Simulation summary

At the r²SCAN+D3(BJ) level, a (010)-oriented GaCdAgTe<sub>3</sub> surface [#8] (film 6.7 angstroms in thickness) shows a surface energy of 0.4 J/m².

According to hybrid DFT (HSE06), a thin film exposing the (100) face of CuAuRb<sub>2</sub>Te<sub>2</sub> (around 8 Å in thickness, indices relative to the ordered structure's axes) (remark: doubtful) has a share of 589 nm light that the free film absorbs of 0.812 %.

At the SOGGA level, a neutral O interstitial in Au3Ag3Al2 [P-62m] (24-atom cell) shows a density of states within about 0.4 eV of the Fermi level of 0.209 states/eV per atom.

At the PBEsol+DMFT level, GaMnInF<sub>6</sub> [#149] shows a largest lasting moment of a d shell in the paramagnet of 4.921 μB and a largest instantaneous moment of a d shell of 4.928 μB.

At the DFT-LDA level, RhCsSe<sub>2</sub> [#160] shows a hole mass (harmonic mean over directions) of 1.120 m_e.

At the DFT (r2SCAN) level, a (110)-oriented V<sub>2</sub>Ti surface [#139] (film 8.6 angstroms in thickness) shows a density of states within about 0.2 eV of the Fermi level of 1.478 states/eV per atom.

According to hybrid DFT (HSE06), the (100) surface of Hg3SSe2 [Cmc21] (19.2 Å film) has an ionization potential of 5.8 eV.

According to DFT-LDA, a (100)-oriented CdTl<sub>2</sub>GeS<sub>4</sub> surface [#121] (film 11.5 angstroms in thickness) (remark: doubtful: it includes the strain energy of another functional's geometry) has a surface energy of 0.3 J/m².

According to r²SCAN+SOC, Na substituting for Ca (9-fold site) in Ca5Cu2Cd [Fmmm] (1 in 20) (remark: doubtful: it includes the strain energy of another functional's geometry) has a substitution energy of 0.6 eV.

At the hybrid DFT (HSE06) level, a (11-20)-oriented ordered LiBa<sub>0.5</sub>Ca<sub>0.5</sub>P surface [#164] (film 11.0 angstroms in thickness) shows a calculated smallest direct gap of 1.749 eV.

According to hybrid DFT (HSE06), Zn<sub>5</sub>PtLa<sub>6</sub> [#65] has a calculated band gap of 0.0 eV.

According to optB88-vdW, a (100)-oriented Cu<sub>5</sub>Ru surface [#12] (film 11.5 angstroms in thickness) (remark: doubtful: it includes the strain energy of another functional's geometry) has a surface energy of 1.7 J/m².